Calculated properties

| formula | space group | functional | result |
|---|---|---|---|
| Rb₅Au₃O₂ | Pbam | r2SCAN+rVV10 | calculated direct band gap with SOC 0.94 eV |
| AgZn₆Al₅ | C2/m | r²SCAN | volume-normalized absorption cross section of a small nanosphere in water (400–700 nm) 6.3 μm²/μm³; volume-normalized absorption cross section of a small nanosphere in water (700–1350 nm) 0.95 μm²/μm³ |
| Ce3ScHf2P6 | C2/m | r²SCAN | average QTAIM atomic volume of Ce 20.2 Å3; average QTAIM atomic volume of Sc 10.9 Å3; average QTAIM atomic volume of Hf 13.9 Å3; average QTAIM atomic volume of P 26.5 Å3 |
| Ba₂MnNbO₆ | I4/mmm | r2SCAN + SOC | magnetocrystalline anisotropy energy per unit volume 0.91 MJ/m³; magnetic anisotropy energy (MAE) 0.76 meV per magnetic atom |
| K2CeSb2S6 | C2/m | r2SCAN+rVV10 shifted to the HSE06 gap | refractive index along c* at a wavelength of 589 nm 2.48; refractive index nb at 589 nm 3.52; refractive index na at 589 nm 3.53 |
| K₂TeSe₂ | Cmc2₁ | r2SCAN+rVV10 | avg. Bader charge (K) 0.80 e; avg. Bader charge (Te) 0.17 e; avg. Bader charge (Se) -0.89 e |
| EuCd₂ | Imma | r²SCAN | per-atom electron population of the occupied Eu(5d) states 2.0; band center ε_5d − EF of occupied Eu states -1.91 eV; per-atom electron population of the occupied Eu(4f) states 6.9; band center ε_4f − EF of occupied Eu states -0.40 eV; per-atom electron population of the occupied Cd(4d) states 9.9; band center ε_4d − EF of occupied Cd states -9.01 eV |
| Nb₂Pt₉Ga | P4/mmm | r²SCAN | electronic density of states N(EF) with SO coupling 0.64 per eV per atom |
| YPd₆Ga₄ | P6̄m2 | r²SCAN | per-atom electron population of the occupied Ga(4p) states 2.1; band center ε_4p − EF of occupied Ga states -3.53 eV |
| hexagonal Li3P | P63/mmc | r²SCAN | EFG tensor eigenvalue Vzz for P 1.23 ×10²¹ V/m²; EFG asymmetry (P) 0.00 |
| Y₂CS | R3m | r2SCAN + SOC | spin-splitting energy ΔE (VB) 0.00 meV; spin-orbit-induced spin splitting in the conduction band 0.00 meV; spin-splitting coefficient αCB 0.06 eV Å |
| BaSr₂Zn₂ | P4/mbm | r²SCAN | bulk elastic modulus 20 GPa |